TiWO5 (No. 38), +0.8% strain applied along the [010] axis by DFT (LDA) => DOS near E_F (about ±0.2 eV) 0.088 states/eV per atom, elastic strain energy 0.721 meV per atom, uniaxial stress (+ tensile, − compressive) 2.659 GPa